First-principles data

Compound & Space group & System & Theory & Remark & Resistivity ρ at 300 K [uOhm cm] & experimental value \\
\hline
epsilon-titanium(II) oxide & - & - & DFT (PBEsol) & doubtful & 23.3 & TiO (NaCl type, Fm-3m): resistivity = 300 μΩ cm (300 K) \\
Ti3IrPdIn3 & P-6 & - & DFT (PBEsol) & - & 126.1 & - \\
hexagonal LaIr2Al3 & P6/mmm & - & DFT (PBEsol) & - & 18.3 & - \\
orthorhombic W3NbC2N2 & Pmm2 & in the unit cell of Ta3NbC2N2 & DFT (r2SCAN) & - & 41.8 & - \\
monoclinic TiMoGe4 & C2/m & - & DFT (PBEsol) & - & 15.6 & - \\
Ca2YCu3 & P4/mmm & on the lattice of Ca2YZn3 & DFT (r2SCAN) & - & 27.8 & - \\
orthorhombic TaTiGe2Si2 & Amm2 & - & DFT (r2SCAN) & - & 22.4 & - \\
tetragonal Ru3Si & P4/mmm & - & DFT (PBEsol) & - & 18.4 & - \\